Computed values

[r²SCAN] orthorhombic Ba₃In₂Ge₂ (#71), (100) surface plane, 4.5 Å thick film (remark: doubtful): density of states within about 0.2 eV of the Fermi level = 0.915 states/eV per atom
[r²SCAN] Nb2Fe3Co (R-3m), Ni substituting for Fe, 1 in 12 (remark: doubtful): net spin moment of the cell = 34.14 μB
[r²SCAN] tetragonal CdHg₄Te₅ (#119), (100) surface plane, 4.6 Å thick film: ionization potential = 5.29 eV
[HSE06+SOC] triclinic ZrS₂I₂ (#2), neutral point defect V_I (site 2 of 2), calculated in a cell of 30 atoms: calculated widest gap near the Fermi level = 0.926 eV, calculated gap between filled and empty levels = 0.923 eV, net spin moment of the cell = 1 μB, largest spin moment on one atom = 0.355 μB, largest orbital moment on one atom, in size = 0.006 μB